Calculated properties

| formula | case | functional | remark | result |
|---|---|---|---|---|
| initially unpassivated silver (111) surface with nitrogen adsorbed to an areal density of 3.5 atoms/nm² | cell area 0.86 nm² | r2SCAN+rVV10 | a rebuilt layer, which a real surface needn't reach | initial-state mean Bader charge of the surface silver atoms that go on to bond 1 added N -0.02 e; post-modification mean Bader charge of surface Ag bound to 1 added N 0.17 e; average backbond length to Ag before the modification for surface Ag bound to 1 of the added N (intact backbonds only) 2.881 Å; mean interatomic distance along intact Ag–Ag back bonds in the modified surface, for surface Ag binding 1 added N 2.899 Å |
| initially bare rutile TiO2(110), after replacing 7.8 O per nm² by S | cell area 1.15 nm² | r2SCAN+rVV10 | sensitive to the slab's thickness | initial-state mean Bader charge of the surface titanium atoms that go on to bond 2 added S 2.33 e; post-modification mean Bader charge of surface Ti bound to 2 added S 2.15 e; average backbond length to O before the modification for surface Ti bound to 2 of the added S (intact backbonds only) 1.982 Å; mean interatomic distance along intact Ti–O back bonds in the modified surface, for surface Ti binding 2 added S 1.969 Å |